Within PBEsol, the band of the Si-O stretch of OH bonded to Si (mixed with the bend of OH bonded to Si; motion of the slab's own bonds; the higher in wavenumber of 2 such; one mode per cell) at the reacting site after the step O-H* + O-HfCl3* → (O)2HfCl2* + HCl (earlier: HfCl4 binds at O-H and loses Cl as HCl) on amorphous SiO2 with 4.1 OH per nm² (1.5 nm² cell) (remark: one small patch, and a learned potential made the glass; the product may have lower forms) is found to have a mean bond distance of the stretching bonds of 1.608 Å. Within rev-vdW-DF2, the band of the Si-Si stretch of SiH2 bonded to two Si (mixed with the Si-Si stretch of SiH3 bonded to Si; motion of the slab's own bonds; one mode per cell) at the reacting site before the step Si2H5* → SiH* + SiH4(g) (at two bonded surface atoms (Si-Si2H5 and Si-H)) on otherwise hydrogen-covered silicon (110) face (1.3 nm² cell) is found to have a mean bond distance of the stretching bonds of 2.364 Å.